Within ωB97M-V/C-PCM//B3LYP-D4, the aqueous cleavage of the Si-N bond of Si(NH2)(OH)2-N(SiH3)2 (a cluster model of silicon nitride) by F⁻ (3 further explicit waters, etchant at 1 mol/L, associative path) (remark: this method missed its lab check; ωB97M-V's Si-N barriers are far below those from measured etch rates) is found to have an activation free energy at 25 °C (largest rise from the reactants or any earlier minimum) of 75.4 kJ/mol and a common logarithm of the transition-state theory (TST) rate per bond per second in 1 molar etchant at 25 °C of -0.4.

Within r2SCAN-D4/SMD//B3LYP-D4, the aqueous cleavage of the Si-O bond of Si(OSiH3)3-OH (a cluster model of SiO2) by HF2⁻ with NH4⁺ (3 further explicit waters, etchant at 1 mol/L, its parts already together, associative path) (remark: this method missed its lab check) is found to have an activation free energy at 25 °C (largest rise from the reactants or any earlier minimum) of 47.7 kJ/mol and a log10 k (Eyring, per bond, k in s⁻¹, 25 °C, 1 M preassociated etchant) of 4.4.

Within r2SCAN-D4/SMD//B3LYP-D4, HF2⁻ attack on Si(SiH3)F2-H (a cluster representing silicon) with Si–H cleavage in water (plus 3 explicit H2O, etchant conc. 1 M, proceeding associatively) (remark: this method missed its lab check) is found to have an activation free energy at 25 °C (largest rise from the reactants or any earlier minimum) of 29.4 kJ/mol and a common logarithm of the transition-state theory (TST) rate per bond per second in 1 molar etchant at 25 °C of 7.6.

the wet-etch step in which aqueous H3O⁺ breaks the Si-F bond of SiH(SiH3)2-F (a model cluster for silicon previously etched with a halogen) by acid hydrolysis (3 extra explicit H2O, [etchant] = 1 M, direct, adduct-free alternative to the lowest pathway found) was studied in r2SCAN-D4/SMD//B3LYP-D4 (remark: this method missed its lab check; rough, as a constrained structure stands in for a saddle; probably too high, as the hydronium must stay beside the bond), where its activation free energy at 25 °C (largest rise from the reactants or any earlier minimum) equals 96.8 kJ/mol.

Within PBE0-D3(BJ)/SMD//B3LYP-D4, the [BF3-F]⁻ + OH⁻ reaction (B–F bond cleavage, aqueous) (3 extra explicit H2O, [etchant] = 1 M, direct route, no adduct) (remark: this method missed its lab check; continuum solvation is poor at so high a charge) is found to have an activation free energy at 25 °C (largest rise from the reactants or any earlier minimum) of 199.0 kJ/mol and a common logarithm of the transition-state theory (TST) rate per bond per second in 1 molar etchant at 25 °C of -22.1.

the aqueous cleavage of the Si-O bond of Si(OH)F2-OSiH3 (a cluster model of SiO2) by two HF (3 further explicit waters, etchant at 1 mol/L, its parts already together, associative path) was studied in ωB97M-V/SMD//B3LYP-D4 (remark: this method missed its lab check), where its activation free energy at 25 °C (largest rise from the reactants or any earlier minimum) equals 36.3 kJ/mol and its log10 k (Eyring, per bond, k in s⁻¹, 25 °C, 1 M preassociated etchant) equals 6.4.

Within ωB97M-V/C-PCM//B3LYP-D4, the aqueous cleavage of the Ge-Ge bond of GeH3-GeH3 (a cluster model of germanium) by OH⁻ (3 extra explicit H2O, [etchant] = 1 M, direct route, no adduct) (remark: this method missed its lab check; ωB97M-V's barriers for Ge and SiGe are far above those from measured etch rates) is found to have an activation free energy at 25 °C (largest rise from the reactants or any earlier minimum) of 92.6 kJ/mol and a common logarithm of the transition-state theory (TST) rate per bond per second in 1 molar etchant at 25 °C of -3.4.

the aqueous cleavage of the In-O bond of In(OH)2(H2O)-OIn(OH)2(H2O) (a cluster model of In2O3) by HO2⁻ (keeping its O-O bond) (3 further explicit waters, etchant at 1 mol/L, a path on which the metal first binds the new group) was studied in PBE0-D3(BJ)/SMD//B3LYP-D4 (remark: this method missed its lab check; the metal has fewer neighbors than in many solids, so may react far more easily than its film; the metal may hold too few waters; ωB97M-V's barriers on metals are below measured ones; forms with a further bridge, which can be much lower, were left out), where its activation free energy at 25 °C (largest rise from the reactants or any earlier minimum) equals 37.2 kJ/mol and its common logarithm of the transition-state theory (TST) rate per bond per second in 1 molar etchant at 25 °C equals 6.3.

F⁻ attack on a Ge(SiH3)(OH)2-SiH3 cluster representing SiGe with Ge–Si bond rupture in aqueous medium (plus 4 explicit H2O, etchant conc. 1 M, proceeding associatively) was studied in ωB97M-V/SMD//B3LYP-D4 (remark: this method missed its lab check; ωB97M-V's barriers for Ge and SiGe are far above those from measured etch rates), where its activation free energy at 25 °C (largest rise from the reactants or any earlier minimum) equals 132.7 kJ/mol, its common logarithm of the transition-state theory (TST) rate per bond per second in 1 molar etchant at 25 °C equals -10.5 and its log_10 of the second-order transition-state theory rate constant per bond in M⁻¹ s⁻¹ (25 °C, dilute limit) equals -10.5.

Within LC-ωPBE-D3(BJ)/SMD//B3LYP-D4, HF-induced Si–O bond scission in Si(OSiH3)2(CH3)–OSiH3 (low-k OSG cluster model) in water (plus 3 explicit H2O, etchant conc. 1 M, proceeding associatively) (remark: this method missed its lab check) is found to have an activation free energy at 25 °C (largest rise from the reactants or any earlier minimum) of 73.7 kJ/mol and a common logarithm of the transition-state theory (TST) rate per bond per second in 1 molar etchant at 25 °C of -0.1.

Within ωB97M-V/SMD//B3LYP-D4, the aqueous cleavage of the Si-O bond of SiH3-OSiH3 (a cluster model of hydrogen silsesquioxane) by water (helped by H3PO4) (3 extra explicit H2O, [etchant] = 1 M, direct route, no adduct) (remark: this method missed its lab check) is found to have an activation free energy at 25 °C (largest rise from the reactants or any earlier minimum) of 76.9 kJ/mol, a common logarithm of the transition-state theory (TST) rate per bond per second in 1 molar etchant at 25 °C of -0.7 and a log_10 of the second-order transition-state theory rate constant per bond in M⁻¹ s⁻¹ (25 °C, dilute limit) of -0.7.

hydrolytic Si–N scission by the acid H3O⁺(aq) in a Si(NH2)3-NHSiH3 cluster representing silicon nitride (3 additional explicit H₂O, etchant at 1 mol L⁻¹, alternative pathway (associative) rather than the lowest found) was studied in LC-ωPBE-D3(BJ)/SMD//B3LYP-D4 (remark: this method missed its lab check; ωB97M-V's Si-N barriers are far below those from measured etch rates), where its activation free energy at 25 °C (largest rise from the reactants or any earlier minimum) equals 69.1 kJ/mol.

Within PBE0-D3(BJ)/SMD//B3LYP-D4, the aqueous cleavage of the Si-N bond of Si(NHSiH3)2(OH)-NHSiH3 (a cluster model of silicon nitride) by H2F3⁻ (3 further explicit waters, etchant at 1 mol/L, an alternative to the lowest path found, associative path) (remark: this method missed its lab check; ωB97M-V's Si-N barriers are far below those from measured etch rates) is found to have an activation free energy at 25 °C (largest rise from the reactants or any earlier minimum) of 50.5 kJ/mol.

Within LC-ωPBE-D3(BJ)/SMD//B3LYP-D4, the aqueous cleavage of the Si-N bond of Si(NH2)2F-NHSiH3 (a cluster model of silicon nitride) by water (helped by H3PO4) (3 further explicit waters, etchant at 1 mol/L, associative path) (remark: this method missed its lab check; probably overstates the barrier, as another protonated group would leave first; ωB97M-V's Si-N barriers are far below those from measured etch rates) is found to have a largest free energy barrier at 25 °C measured from the reactants or any preceding on- or off-pathway minimum of 99.9 kJ/mol and a common logarithm of the transition-state theory (TST) rate per bond per second in 1 molar etchant at 25 °C of -4.7.

Within DLPNO-CCSD(T)/CBS//B3LYP-D4 plus ωB97M-V/SMD solvation, the reaction in water of the OH⁻ anion with the silicon nitride model compound Si(NH2)2F-NHSiH3 to break the Si–N bond (plus 2 explicit H2O, etchant conc. 1 M, proceeding associatively) (remark: this method missed its lab check; ωB97M-V's Si-N barriers are far below those from measured etch rates) is found to have an activation free energy at 25 °C (largest rise from the reactants or any earlier minimum) of 53.4 kJ/mol and a common logarithm of the transition-state theory (TST) rate per bond per second in 1 molar etchant at 25 °C of 3.4.

Within LC-ωPBE-D3(BJ)/SMD//B3LYP-D4, the breaking of the Hf-O bond in a cluster model of HfO2, Hf(OH)3-OHf(OH)3, on reaction with NH3 in the aqueous phase (3 extra explicit H2O, [etchant] = 1 M, incoming ligand coordinates to the metal first) (remark: this method missed its lab check; the metal has fewer neighbors than in many solids, so may react far more easily than its film; the metal may hold too few waters; ωB97M-V's barriers on metals are below measured ones; forms with a further bridge, which can be much lower, were left out) is found to have an activation free energy at 25 °C (largest rise from the reactants or any earlier minimum) of 68.0 kJ/mol and a common logarithm of the transition-state theory (TST) rate per bond per second in 1 molar etchant at 25 °C of 0.9.